DFT results

1. Cu-Au-In-Sn compound Cu$_{3}$AuIn$_{5}$Sn$_{3}$ (space group Cm, #8): MACE-MPA-0 (machine-learned potential) incompressibility 59 GPa
2. titanium molybdenum selenide TiMoSe$_{4}$, As dopant on a Se site (next to 1 Mo and 2 Ti) in a sheet, doped with 12.5% arsenic: HSEsol electronic DOS in a window of about ±0.4 eV centered on the Fermi energy 0.307 states/eV per atom
3. barium calcium telluride Ba$_{3}$CaTe$_{4}$ (space group Cmmm, #65): PET-MAD-S 1.6 (machine-learned potential) G$_{Hill}$ 18.94 GPa, polycrystalline Young's modulus (Hill) 47.71 GPa, frequency of the highest optical mode at Γ in the computed cell 159.4 cm⁻¹, Poisson's ratio (Voigt–Reuss–Hill average) 0.260, longitudinal sound velocity v$_{l}$ (polycrystalline) 3.453 km s⁻¹, transverse acoustic velocity v$_{T}$ in polycrystalline form 1.968 km s⁻¹
4. CoCa$_{2}$Si$_{2}$O$_{7}$ (space group P$\bar{4}$2$_{1}$m, #113), Na dopant on a Ca site, 1/8 substitution: r2SCAN unit cell dimension a 7.810 Å, c-axis lattice parameter 4.998 Å, mean dopant-site bond length (CN = 8) 2.695 Å, relative change in volume per atom -0.250 %
5. cobalt metal (space group Fm$\bar{3}$m, #225): PBEsol unit cell dimension a 3.464 Å, density ρ 9.418 g/cc, ⟨d$_{NN}$⟩ 2.449 Å, smallest interatomic separation 2.449 Å [experiment: a = 3.54 Å (γ, fcc, high-temperature phase), density = 8.8 g/cm³ (fcc, 298 K)]
6. cesium silver fluoride Cs$_{3}$AgF$_{4}$ (space group Immm, #71), (100) surface plane, thickness t = 8.1 Å: WC conduction band minimum below the vacuum level 0.7 eV
7. MnMg$_{2}$IBr$_{5}$ (space group Cm, #8): LDA magnetic moment 0.6 μB per atom
8. BeTlBr3 (space group C2/m), (001) surface, 5.4 Å film: r2SCAN conduction band minimum below the vacuum level 2.7 eV